{"formula": "Bi3SbTe6", "sg": "P2_1/m", "case": "(001) slab, Te termination above Bi and Te, from the bulk band edges", "xc": "r2SCAN+rVV10", "EA [eV]": 4.18}
{"formula": "KY(SeO3)2", "sg": "Pnma", "case": "(100) slab, Se termination above O, 2 O and Y, from the bulk band edges", "xc": "HSE06", "EA [eV]": 1.25}
{"formula": "tristrontium tungstate", "sg": "P2_1/c", "case": "(001) slab, O termination above 2 Sr, from the bulk band edges", "xc": "r2SCAN", "EA [eV]": 1.22}
{"formula": "Ag2B2Se3S", "sg": "C2", "case": "(210) slab, S termination above Ag, from the bulk band edges", "xc": "HSE06", "EA [eV]": 3.30}
{"formula": "NbVO4", "sg": "I4_1md", "case": "(310) slab, 2 O termination above 2 O, NbV and 2 O, from the bulk band edges", "xc": "r2SCAN+U", "EA [eV]": 4.97}
{"formula": "Ca3SiN3F", "sg": "C2/c", "case": "(010) slab, 2 Ca termination above 2 N, from the bulk band edges", "xc": "r2SCAN", "EA [eV]": -0.46}
{"formula": "Na2CaP2O7", "sg": "P-1", "case": "(001) surface, ending in NaO over O, from the bulk band edges", "xc": "r2SCAN", "EA [eV]": 1.04}
{"formula": "PdSiSe3", "sg": "C2/m", "case": "(001) slab, Se termination above Si, from the bulk band edges", "xc": "r2SCAN+rVV10", "EA [eV]": 4.65}